{"compound": "tetragonal V2Ir3Zn", "space_group": "P4/mmm", "system": "neutral Zn antisite on the vanadium site, 24 atoms per supercell", "method": "hybrid DFT (HSE06)", "density of states within about 0.4 eV of the Fermi energy [states/eV per atom]": 0.508}
{"compound": "cubic HfWZn4", "space_group": "F-43m", "system": "neutral Zn antisite on the W site, 24 atoms per supercell", "method": "DFT (LDA)", "density of states within about 0.4 eV of the Fermi energy [states/eV per atom]": 0.444}
{"compound": "Ca3Ga3Si", "space_group": "P-1", "system": "neutral Ca vacancy (8-fold site), 28-atom cell", "method": "DFT (r2SCAN)", "density of states within about 0.4 eV of the Fermi energy [states/eV per atom]": 0.452}
{"compound": "tetragonal ordered RhCoHgAl0.5Ga0.5", "space_group": "P-4m2", "method": "SOGGA", "density of states within about 0.4 eV of the Fermi energy [states/eV per atom]": 0.896, "electron spin polarization in an energy window around EF [%]": -19.25, "largest atomic spin magnetic moment [μ_B]": 0.256}
{"compound": "monoclinic Sc3Zn9Al2", "space_group": "C2/m", "method": "hybrid DFT (HSE06)", "density of states within about 0.4 eV of the Fermi energy [states/eV per atom]": 0.343}
{"compound": "tetragonal Mg4FeRh5", "space_group": "P4/mmm", "system": "substitutional Pt impurity at the Rh site (site 2 of 3), 5% Pt doping", "method": "DFT (r2SCAN)", "remark": "doubtful", "density of states within about 0.4 eV of the Fermi energy [states/eV per atom]": 0.460}
{"compound": "Ti2InN MAX phase", "system": "substitutional Ca impurity at the Ti site, 1/16 substitution", "method": "hybrid DFT (HSE06)", "density of states within about 0.4 eV of the Fermi energy [states/eV per atom]": 0.369}
{"compound": "tetragonal Ca4PtBiO", "space_group": "I4mm", "system": "substitutional Cl impurity at the O site, 1/5 substitution", "method": "r2SCAN-L", "density of states within about 0.4 eV of the Fermi energy [states/eV per atom]": 0.336}
{"compound": "orthorhombic niobium hemicarbide", "space_group": "Pnma", "method": "AM05", "density of states within about 0.4 eV of the Fermi energy [states/eV per atom]": 0.479}
{"compound": "Zr10Si7", "space_group": "P-31m", "system": "Ti substituting for Zr (site 1 of 3), 1 in 30", "method": "SOGGA", "density of states within about 0.4 eV of the Fermi energy [states/eV per atom]": 0.627}
{"compound": "cubic ordered Zr3In0.5Al0.5", "space_group": "Pm-3", "system": "neutral In vacancy defect, 32 atoms per supercell", "method": "DFT (r2SCAN)", "density of states within about 0.4 eV of the Fermi energy [states/eV per atom]": 1.105}
{"compound": "trigonal Al3N2As", "space_group": "P3m1", "system": "neutral interstitial Li, 36 atoms per supercell", "method": "r2SCAN+SOC", "density of states within about 0.4 eV of the Fermi energy [states/eV per atom]": 0.096}
{"compound": "tetragonal Fe4Pt3Ni5", "space_group": "P4/mmm", "system": "neutral Pt vacancy defect (next to 8 Fe and 4 Ni), 48 atoms per supercell", "method": "DFT (r2SCAN)", "density of states within about 0.4 eV of the Fermi energy [states/eV per atom]": 0.817, "electron spin polarization in an energy window around EF [%]": -64.72, "total spin magnetic moment of the cell [μ_B]": 68.47, "largest atomic spin magnetic moment [μ_B]": 3.160}
{"compound": "orthorhombic V3Co13", "space_group": "Amm2", "system": "neutral Co vacancy defect (site 6 of 7), 32 atoms per supercell", "method": "DFT (r2SCAN)", "remark": "doubtful", "density of states within about 0.4 eV of the Fermi energy [states/eV per atom]": 0.896, "electron spin polarization in an energy window around EF [%]": -38.22, "total spin magnetic moment of the cell [μ_B]": 34.49, "largest atomic spin magnetic moment [μ_B]": 1.968}
{"compound": "post-perovskite calcium iridate", "system": "substitutional Bi impurity at the Ir site, 1/6 substitution", "method": "r2SCAN+SOC", "density of states within about 0.4 eV of the Fermi energy [states/eV per atom]": 0.381}
{"compound": "monoclinic Cu2InSeS2", "space_group": "Cc", "method": "DFT (PBEsol)", "density of states within about 0.4 eV of the Fermi energy [states/eV per atom]": 0.451, "G_Hill [GPa]": 22.54, "Young's modulus E in the Hill approximation [GPa]": 61.65, "νH": 0.368, "polycrystalline longitudinal elastic wave velocity vl [km s⁻¹]": 4.533, "aggregate shear-wave velocity VS [km s⁻¹]": 2.074}